Simulation summary

1. (110)-oriented Y2PtAg surface (space group P4/mmm, tetragonal), slab thickness = 7.4 Å: DFT-PBEsol (remark: doubtful) density of states within about 0.2 eV of the Fermi energy 0.777 states/eV per atom
2. HfSnSSe3 (space group Pm, monoclinic), 2D form, number of layers: 1: rVV10 density of states within about 0.2 eV of the Fermi energy 0.193 states/eV per atom